Computed values

[r2SCAN+D3(BJ)] In3GaAlSb5 in Pm (remark: doubtful: the gap is so narrow that the bands may be inverted): mean electron effective mass = 0.02 electron masses
[PBEsol] wurtzite beryllium oxide in P63mc, (11-20) surface plane, 5.4 Å slab: surface energy = 1.56 J/m²